Y2IrAuAl4 [Amm2, No. 38]
functional: r2SCAN
mean Bader charge on yttrium atoms: 1.66 e
mean Bader charge on iridium atoms: -4.34 e
mean Bader charge on gold atoms: -3.42 e
mean Bader charge on aluminum atoms: 1.11 e

ordered LaPt2As0.5P1.5 [P-4m2, No. 115]
functional: r2SCAN
mean interband ε″ (800–2500 nm): 29

perovskite CaTcO3
functional: r2SCAN
energy separation to the next valence band of the same spin: 0.00 eV

LaScCo4B4 [P4/mmm, No. 123]
functional: r2SCAN
absorption cross section per unit volume of a small sphere in water from 400 to 700 nm: 17 μm²/μm³
absorption cross section per unit volume of a small sphere in water from 700 to 1350 nm: 4.9 μm²/μm³

Rb2SiH2F4 [C2/m, No. 12]
functional: r2SCAN shifted to the HSE06 gap
RI at 589 nm (21° from the c axis): 1.47
RI at 589 nm (along b): 1.48
real part of the refractive index at 589 nm with the electric field 18° off the a axis: 1.50

La3Pd4Al2 [C2/m, No. 12]
functional: r2SCAN
cell volume per atom: 22.5 Å^3/atom

Sc8AsSe4S3 [R-3m]
functional: r2SCAN
formation energy per atom: -1.92 eV atom⁻¹

tin dibromide [Pnma, No. 62]
functional: r2SCAN+rVV10
mh* (∥ c): 1.0 m_0
hole effective mass along [100]: 1.4 m_0
hole effective mass along the b axis: 1.9 m_0

La2Rh2Ir3B4 [Fmmm, No. 69]
functional: r2SCAN
real relative permittivity (n² − k²) at 633 nm: 6.0
imaginary permittivity ε″ at 633 nm: 24

NiAuAs4 [P2_1/c, No. 14]
functional: r2SCAN
N(EF): 0.44 per eV per atom

MgPd2Sb [P63/mmc]
functional: r2SCAN
orbital-resolved DOS at EF for Pd 4d (eV⁻¹ per Pd atom): 0.19
orbital-resolved DOS at EF for Sb 5s (eV⁻¹ per Sb atom): 0.028
orbital-resolved DOS at EF for Sb 5p (eV⁻¹ per Sb atom): 0.48

LaY2Sc2 [P4/mbm, No. 127]
functional: r2SCAN
intensity reflection coefficient at 450 nm: 60 %
intensity reflection coefficient at 550 nm: 61 %
intensity reflection coefficient at 633 nm: 59 %
intensity reflection coefficient at 650 nm: 59 %

Sc2WFe3 [P6_3/mmc, No. 194]
functional: r2SCAN
d ln μ/d ln V of the magnetic moment μ: 1.57
bulk modulus of elasticity: 124 GPa

Rb6SrCl8 [Fm-3m]
functional: r2SCAN+rVV10
formation energy per atom: -2.39 eV atom⁻¹

Cs2AlBSe4 [C2, No. 5]
functional: HSE06
calculated bandgap energy: 3.66 eV

C26H32N4NiO4P2S4 [P-1, No. 2]
functional: r2SCAN+rVV10
energy separation to the next valence band of the same spin: 0.20 eV
ΔE to VB top of opposite spin: 0.47 eV

Y3Au4Al4 [Immm, No. 71]
functional: r2SCAN
interband ε2 at 0.5 eV: 54
interband ε2 at 0.75 eV: 34
interband ε2 at 1 eV: 27
interband ε2 at 1.25 eV: 19
interband ε2 at 1.5 eV: 19
interband ε2 at 2 eV: 17

Y2Sc2Ge2O [I4/mmm, No. 139]
functional: r2SCAN
interband ε2 at 0.5 eV: 36
interband ε2 at 0.75 eV: 22
interband ε2 at 1 eV: 15
interband ε2 at 1.25 eV: 12
interband ε2 at 1.5 eV: 13
interband ε2 at 2 eV: 14

LaIrSi [P6_3/mmc, No. 194]
functional: r2SCAN
hyperbolic bandwidth: 0.00 eV
mean interband ε″ (800–2500 nm): 37

HfIrAl [Pnma, No. 62]
functional: r2SCAN
D(EF) with spin-orbit interaction: 0.44 per eV per atom
cohesive energy including spin-orbit coupling: 6.35 eV atom⁻¹

TlPt2S3 [R-3m, No. 166]
functional: r2SCAN+rVV10
calculated bandgap energy: 1.23 eV

Sc5Te4 [I4/m]
functional: r2SCAN+rVV10
Sc–Te nearest-neighbor distance: 2.91 Å

Pb3VBr8 [R-3m]
functional: r2SCAN+U+rVV10 shifted to the HSE06 gap
index of refraction at 589 nm for light polarized perpendicular to the c-axis: 2.25
nc(589 nm): 2.14

PbCeCuS4 [P21/m]
functional: r2SCAN
formation energy per atom: -1.12 eV atom⁻¹